## L12 TiCo3 (space group Pm-3m)
DFT (PBEsol) results
electronic density of states near the Fermi level (within about 0.4 eV): 1.377 states/eV per atom
spin polarization near the Fermi level: -10.70 %
highest spin magnetic moment among all atomic sites: 0.199 Bohr magnetons

## SrPtCuAl5 (space group Imm2), neutral Al interstitial, 32-atom cell
hybrid DFT (HSE06) results
electronic density of states near the Fermi level (within about 0.4 eV): 0.252 states/eV per atom

## monoclinic Bi2GeTeY4 (space group P2/m, monoclinic), neutral Bi-on-Ge antisite (Bi_Ge), cell size N_atoms = 32
DFT (r2SCAN) results
electronic density of states near the Fermi level (within about 0.4 eV): 0.180 states/eV per atom

## tetragonal MgO4Ti2 (space group I4_1/amd, tetragonal)
DFT (r2SCAN) results
electronic density of states near the Fermi level (within about 0.4 eV): 0.588 states/eV per atom

## tetragonal AlMo2Ti3 (space group P4/mmm, tetragonal), neutral Al-on-Mo antisite (Al_Mo), cell size N_atoms = 24
r2SCAN+rVV10 results
electronic density of states near the Fermi level (within about 0.4 eV): 0.867 states/eV per atom

## Ti5Sn3 (space group P63/mcm), Lu substituting for Sn, 1 in 12
SCAN+rVV10 results
electronic density of states near the Fermi level (within about 0.4 eV): 0.911 states/eV per atom

## monoclinic C2Hf3N3Zr2 (space group Cm, monoclinic)
hybrid DFT (HSE06) results
electronic density of states near the Fermi level (within about 0.4 eV): 0.203 states/eV per atom

## orthorhombic Hf3IrMn3Ti (space group Pmmm, orthorhombic)
DFT (PBEsol) results
electronic density of states near the Fermi level (within about 0.4 eV): 0.902 states/eV per atom
spin polarization near the Fermi level: -34.70 %
Hill-averaged shear modulus GH: 80.13 GPa
Young's modulus (Voigt–Reuss–Hill average): 210.6 GPa
max. Γ phonon freq. (computed cell): 258.4 1/cm
highest spin magnetic moment among all atomic sites: 0.590 Bohr magnetons

## δ-Al3Ni2, Mn at the Al position (Mn_Al) (6-fold site), 1 out of 18
TM results
electronic density of states near the Fermi level (within about 0.4 eV): 0.339 states/eV per atom
spin polarization near the Fermi level: 2.63 %
total spin moment per cell: 4.322 Bohr magnetons
highest spin magnetic moment among all atomic sites: 3.589 Bohr magnetons

## tetragonal MoNi9Ti2 (space group P4/mmm, tetragonal), Fe at the Ni position (Fe_Ni) (site 3 of 4), 1 out of 36
r2SCAN+rVV10 results
electronic density of states near the Fermi level (within about 0.4 eV): 0.917 states/eV per atom

## tetragonal GaMgPt5 (space group P4/mmm, tetragonal), Al at the Ga position (Al_Ga), 1 out of 4
AM05 results
electronic density of states near the Fermi level (within about 0.4 eV): 0.768 states/eV per atom

## TaSnPt2Se8 (space group Pm)
rVV10 results
electronic density of states near the Fermi level (within about 0.4 eV): 0.300 states/eV per atom

## SnPt3SSe7 (space group P3m1), neutral O interstitial, 48-atom cell
OFR2 results
electronic density of states near the Fermi level (within about 0.4 eV): 0.142 states/eV per atom

## Zr8Al4CN3 (space group P-3m1)
r2SCAN+D3(BJ)-ATM results
electronic density of states near the Fermi level (within about 0.4 eV): 0.357 states/eV per atom

## tetragonal Al4Ni2PtRu (space group P4/mmm, tetragonal)
r2SCAN+rVV10 results
electronic density of states near the Fermi level (within about 0.4 eV): 0.365 states/eV per atom

## tetragonal CrGaNi14 (space group P4/mmm, tetragonal)
r2SCAN+rVV10 results
electronic density of states near the Fermi level (within about 0.4 eV): 1.105 states/eV per atom
spin polarization near the Fermi level: -43.81 %
highest spin magnetic moment among all atomic sites: 2.639 Bohr magnetons

## rhombohedral C7Nb3Ta4 (space group R-3m, rhombohedral)
r2SCAN+SOC results
electronic density of states near the Fermi level (within about 0.4 eV): 0.328 states/eV per atom

## orthorhombic Ag2Al4Cu (space group Imm2, orthorhombic), neutral vacant Al site (Va_Al) (next to 2 Ag and 10 Al), cell size N_atoms = 35
hybrid DFT (HSE06) results
electronic density of states near the Fermi level (within about 0.4 eV): 0.284 states/eV per atom

## triclinic Ge2SbSe3Y6 (space group P-1, triclinic), S at the Se position (S_Se) (site 2 of 2), 1 out of 12
DFT (r2SCAN) results
electronic density of states near the Fermi level (within about 0.4 eV): 0.211 states/eV per atom

## monoclinic AlMo6Ti (space group C2/m, monoclinic), neutral C at an interstitial site (C_i), cell size N_atoms = 24
AM05 results
electronic density of states near the Fermi level (within about 0.4 eV): 0.656 states/eV per atom

## monoclinic Co3Ge8Ni (space group C2, monoclinic), neutral interstitial Ge (Ge_i), cell size N_atoms = 36
DFT (r2SCAN) results
electronic density of states near the Fermi level (within about 0.4 eV): 0.313 states/eV per atom

## triclinic S3SeTaW (space group P1, triclinic), Nb at the Ta position (Nb_Ta) (next to 6 S), 1 out of 4
DFT (r2SCAN) results
electronic density of states near the Fermi level (within about 0.4 eV): 0.422 states/eV per atom

## tetragonal CoFe4Ni3 (space group I4/mmm, tetragonal), Ag at the Ni position (Ag_Ni) (next to 2 Co, 8 Fe and 2 Ni), 1 out of 12
DFT (PBEsol) results
electronic density of states near the Fermi level (within about 0.4 eV): 0.996 states/eV per atom
spin polarization near the Fermi level: -23.93 %
total spin moment per cell: 53.33 Bohr magnetons
highest spin magnetic moment among all atomic sites: 2.606 Bohr magnetons

## tetragonal PdTi (space group P4/mmm, tetragonal), In at the Pd position (In_Pd), 1 out of 16
r2SCAN+rVV10 results
electronic density of states near the Fermi level (within about 0.4 eV): 1.095 states/eV per atom